Calculated properties

According to r²SCAN+rVV10, the band of the bend of OH bonded to Si (the higher in wavenumber of 2 such; one mode per cell) at the reacting site after the step O-H* + SiMe3(OMe) → O-SiMe2(OMe)* + CH4 on amorphous SiO2 surface with 4.1 OH groups per nm² (1.5 nm² surface cell) (remark: one small patch, and a learned potential made the glass; the product may have lower forms) has a proportion of the band due to the named motion of 74 %.